Simulation summary

We ran WC on a neutral Li interstitial in Cd6S5Se (space group P3m1) (36-atom cell, from the pure elements) (remark: doubtful: it includes the strain energy of another functional's geometry) and found that its ΔE_f is -0.05 eV. When a (010) slab of BiSc2N3 (space group #71) (4.8 Å film) is calculated with SevenNet-l3i5 (machine-learned potential), the surface energy γ is 0.30 J/m2. When neutral H_i in NiIn2 (space group #225) (24-atom cell) is calculated with DFT-r2SCAN, the density of states N(E) averaged over approximately E_F ± 0.4 eV is 0.423 states/eV per atom. When a (11-20) slab of ordered Cd0.8Hg0.2S (space group #160) (4.1 Å film) is calculated with PBEsol+D3(BJ), the E_vac − E_CBM is 3.64 eV.